Computed values

ScPd2Ga on N-terminated diamond(001) by r2SCAN with HSE06 band edges (remark: this method failed its lab check) -> n-SBH 3.30 eV, p-SBH 1.99 eV
PtGe2/Ge(100) stack by r2SCAN with HSE06 band edges -> n-SBH 0.74 eV, p-SBH -0.09 eV